At the PBEsol, with HSE06's band energies level, ordered ZnTe₀.₅S₀.₅ in P4̄m2 shows a share of electron resistivity from LA and TA phonon scattering (nearest 5%) of 0.00 %, an electron transport relaxation time τe of 63 fs, a μn from full matrix elements, maximum over axes of 590 cm²/Vs, an absolute value of the Seebeck coefficient S at n = 10¹⁸ cm⁻³ (n-type, same model) of 240 uV/K, a HSE06 electron DOS effective mass of 0.19 m_e and an ab-plane electron mobility μe for tetragonal, trigonal or hexagonal symmetry of 540 cm²/Vs.
According to PBEsol, with HSE06's band energies, defect chalcopyrite cadmium gallium sulfide in I4̄ has a share of electron resistivity from LA and TA phonon scattering (nearest 5%) of 5 %, an electron transport relaxation time τe of 38 fs, a μn from full matrix elements, maximum over axes of 280 cm²/Vs, an absolute value of the Seebeck coefficient S at n = 10¹⁸ cm⁻³ (n-type, same model) of 270 uV/K, a HSE06 electron DOS effective mass of 0.24 m_e and an ab-plane electron mobility μe for tetragonal, trigonal or hexagonal symmetry of 280 cm²/Vs.